DFT results

With r²SCAN on r²SCAN+rVV10 geometries, we obtain for the (B_Al + Sc_Al) pair at the 180° (11-20) DW in wz-AlN (the armchair inversion boundary, charge 0, defect at (0.333, 0.667, 0) and (-0.333, 0.333, -0.5) of the non-polar parent's cell, one defect per 107 Å² of wall) (remark: not checked against measurements) a binding energy between defect and domain wall, E_b > 0 for attraction of 0.101 eV and a magnitude of the energy change of the defect from one domain to the other of 0.095 eV.